| formula | space group | system | method | result |
|---|---|---|---|---|
| RuWCN | P-6m2 | - | LAK | D(E) averaged from about 0.2 eV below to about 0.2 eV above E_F 0.656 states/eV per atom |
| bct tin | I4/mmm | I4/mmm symmetry prior to optimization | PBEsol | D(E) averaged from about 0.2 eV below to about 0.2 eV above E_F 0.534 states/eV per atom; energy relative to the β-Sn phase 24.32 meV/atom |
| TaTiN2 | P-6m2 | - | WC | D(E) averaged from about 0.2 eV below to about 0.2 eV above E_F 0.428 states/eV per atom; avg. Fermi velocity v_F 3.941 10⁵ m/s |
| NiCoSi4 | R-3m | - | LAK | D(E) averaged from about 0.2 eV below to about 0.2 eV above E_F 0.166 states/eV per atom |
| GaTi2Si | P63/mmc | - | r2SCAN | D(E) averaged from about 0.2 eV below to about 0.2 eV above E_F 0.533 states/eV per atom |
| Mo5W | C2/m | biaxially strained by +1% in the (100) plane | PBEsol | D(E) averaged from about 0.2 eV below to about 0.2 eV above E_F 0.579 states/eV per atom; ΔE vs. the undeformed cell 4.247 meV/atom; half-trace of the in-plane stress tensor (compression negative) 4.496 GPa |
| AuSrSi3 | I4mm | - | WC | D(E) averaged from about 0.2 eV below to about 0.2 eV above E_F 0.256 states/eV per atom |
| TaSTe | R3m | same cell size and shape as ReSTe | LDA | D(E) averaged from about 0.2 eV below to about 0.2 eV above E_F 1.347 states/eV per atom; avg. Fermi velocity v_F 2.033 10⁵ m/s |
| TiGePTe2 | - | nanosheet, strained -2% along both in-plane axes | PBEsol | D(E) averaged from about 0.2 eV below to about 0.2 eV above E_F 0.501 states/eV per atom; ΔE vs. the undeformed cell 6.446 meV/atom; mean in-plane 2D stress (positive = tensile) -2.058 N/m |
| AlNbHfC | P-3m1 | [0001] axis strained by +3%, remaining dimensions unchanged | r2SCAN | D(E) averaged from about 0.2 eV below to about 0.2 eV above E_F 0.327 states/eV per atom; ΔE vs. the undeformed cell 11.98 meV/atom; uniaxial tensile stress (negative in compression) 8.074 GPa |
| WHfCSi | R3m | - | PBEsol | D(E) averaged from about 0.2 eV below to about 0.2 eV above E_F 0.400 states/eV per atom; avg. Fermi velocity v_F 3.898 10⁵ m/s |
| Bi2Sb2P3I3 | Cm | biaxially strained by +0.5% in the (001) plane | PBE+D3(BJ) | D(E) averaged from about 0.2 eV below to about 0.2 eV above E_F 0.338 states/eV per atom; ΔE vs. the undeformed cell 0.274 meV/atom; half-trace of the in-plane stress tensor (compression negative) 0.229 GPa |
| TiSc3N4 | Pm-3m | same cell size and shape as YSc3N4 | r²SCAN+rVV10 | D(E) averaged from about 0.2 eV below to about 0.2 eV above E_F 0.200 states/eV per atom; spin polarization P close to the Fermi level 9.59 %; maximum local spin moment 0.166 μB |
| Sn2In3 | C2/m | - | PBE | D(E) averaged from about 0.2 eV below to about 0.2 eV above E_F 0.483 states/eV per atom |
| NiIr | Pm-3m | at 1.5 GPa | r2SCAN | D(E) averaged from about 0.2 eV below to about 0.2 eV above E_F 1.008 states/eV per atom; avg. Fermi velocity v_F 4.524 10⁵ m/s |
| CSi3 | P3m1 | - | PBEsol | D(E) averaged from about 0.2 eV below to about 0.2 eV above E_F 0.252 states/eV per atom; avg. Fermi velocity v_F 5.785 10⁵ m/s |
| PdPtGe | Amm2 | - | PBEsol | D(E) averaged from about 0.2 eV below to about 0.2 eV above E_F 0.241 states/eV per atom |
| cuprostibite (dicopper antimonide) | - | - | vdW-DF2 | D(E) averaged from about 0.2 eV below to about 0.2 eV above E_F 0.379 states/eV per atom |
| Co2PF | R-3m | at a pressure of 6 GPa | LDA | D(E) averaged from about 0.2 eV below to about 0.2 eV above E_F 0.670 states/eV per atom; avg. Fermi velocity v_F 2.763 10⁵ m/s |
| GaSb (gallium antimonide) | R-3m | - | PBEsol | D(E) averaged from about 0.2 eV below to about 0.2 eV above E_F 0.510 states/eV per atom; avg. Fermi velocity v_F 12.87 10⁵ m/s |
| TaN | P63/mmc | -1.5% biaxial strain in the (11-20) plane, other dimensions held | LDA | D(E) averaged from about 0.2 eV below to about 0.2 eV above E_F 0.166 states/eV per atom; avg. Fermi velocity v_F 4.446 10⁵ m/s |
| AlAgTi2 | P4/mmm | same cell size and shape as Ti2RuAl | PBEsol | D(E) averaged from about 0.2 eV below to about 0.2 eV above E_F 1.172 states/eV per atom; avg. Fermi velocity v_F 1.750 10⁵ m/s |
| MoW2Ge3Si3 | Cm | biaxially strained by -1.5% in the (001) plane | rev-vdW-DF2 | D(E) averaged from about 0.2 eV below to about 0.2 eV above E_F 0.160 states/eV per atom |
| NbSTe | R3m | - | PBE | D(E) averaged from about 0.2 eV below to about 0.2 eV above E_F 0.966 states/eV per atom; avg. Fermi velocity v_F 2.202 10⁵ m/s |